| Formula | Symmetry | Case | Method | Result |
|---|---|---|---|---|
| Cd4TeSe3 | Pmm2 | Cu_Cd | the study of a defect (r2SCAN+rVV10, against HSE06's band edges, with one trapped carrier's self-interaction removed) | energy of formation of the defect with the Fermi energy at the gap centre, in the growth limit that favours it 0.37 eV |
| Bi2MgO5 | Pbca | Na_Mg | the study of a defect (r2SCAN, against HSE06's band edges) | energy of formation of the defect with the Fermi energy at the gap centre, in the growth limit that favours it 1.08 eV |
| CuCdAlS3 | Cm | Cr_Al | the study of a defect (r2SCAN, against HSE06's band edges) | energy of formation of the defect with the Fermi energy at the gap centre, in the growth limit that favours it 0.69 eV |
| Sn3GeTe4 | R3m | H_i | the study of a defect (r2SCAN+rVV10, against HSE06's band edges) | energy of formation of the defect with the Fermi energy at the gap centre, in the growth limit that favours it 1.48 eV |
| CsK2Au3Sb2 | R-3m | interstitial N | the study of a defect (r2SCAN+rVV10, against HSE06's band edges) | energy of formation of the defect with the Fermi energy at the gap centre, in the growth limit that favours it 3.31 eV; interstitial E_f at E_F = E_g/2 (elemental chemical potential) 2.28 eV |
| MgZnSi2As4 | I-4 | Cu_Zn | the study of a defect (r2SCAN, against HSE06's band edges, with one trapped carrier's self-interaction removed) | energy of formation of the defect with the Fermi energy at the gap centre, in the growth limit that favours it 0.06 eV; defect formation energy E_f (most stable site, E_F at mid-gap, growth conditions favoring the defect) 0.06 eV |
| Zn2SiO4 phase IV | - | I_i | the study of a defect (r2SCAN, against HSE06's band edges, with one trapped carrier's self-interaction removed) | energy of formation of the defect with the Fermi energy at the gap centre, in the growth limit that favours it 5.30 eV; interstitial E_f at E_F = E_g/2 (elemental chemical potential) 4.24 eV |
| CuAu-ordered InGaP2 | - | Mn_In | the study of a defect (r2SCAN, against HSE06's band edges) | energy of formation of the defect with the Fermi energy at the gap centre, in the growth limit that favours it 0.48 eV |
| BiSbTe3 | R3m | P_i | the study of a defect (r2SCAN+rVV10, against HSE06's band edges) | energy of formation of the defect with the Fermi energy at the gap centre, in the growth limit that favours it 1.62 eV; interstitial E_f at E_F = E_g/2 (elemental chemical potential) 1.62 eV |
| Mg2SnGeP4 | I-4 | Li on Mg's site | the study of a defect (r2SCAN, against HSE06's band edges) | energy of formation of the defect with the Fermi energy at the gap centre, in the growth limit that favours it 0.76 eV; defect formation energy E_f (most stable site, E_F at mid-gap, growth conditions favoring the defect) 0.71 eV |
| MgBeSi2P4 | I-4 | Ga_Si | the study of a defect (r2SCAN, against HSE06's band edges, with one trapped carrier's self-interaction removed) | energy of formation of the defect with the Fermi energy at the gap centre, in the growth limit that favours it 0.58 eV; defect formation energy E_f (most stable site, E_F at mid-gap, growth conditions favoring the defect) 0.58 eV |
| InAsSe3 | Cmc21 | S_i | the study of a defect (r2SCAN+rVV10, against HSE06's band edges) | energy of formation of the defect with the Fermi energy at the gap centre, in the growth limit that favours it 1.16 eV; interstitial E_f at E_F = E_g/2 (elemental chemical potential) 1.00 eV |
| TeSe3O | P1 | Sb_Se | the study of a defect (r2SCAN+rVV10, against HSE06's band edges) | energy of formation of the defect with the Fermi energy at the gap centre, in the growth limit that favours it 1.17 eV |
| orthorhombic ZnSnN2 | Pna21 | Na on Zn's site | the study of a defect (r2SCAN, against HSE06's band edges, with one trapped carrier's self-interaction removed) | energy of formation of the defect with the Fermi energy at the gap centre, in the growth limit that favours it 3.23 eV; defect formation energy E_f (most stable site, E_F at mid-gap, growth conditions favoring the defect) 3.23 eV |
| Ge4Se9 | Pca21 | Be_Ge | the study of a defect (r2SCAN+rVV10, against HSE06's band edges) | energy of formation of the defect with the Fermi energy at the gap centre, in the growth limit that favours it 1.11 eV |
| Zn2SnSiP4 | I-4 | Ag_i | the study of a defect (r2SCAN, against HSE06's band edges) | energy of formation of the defect with the Fermi energy at the gap centre, in the growth limit that favours it 2.17 eV; interstitial E_f at E_F = E_g/2 (elemental chemical potential) 2.17 eV |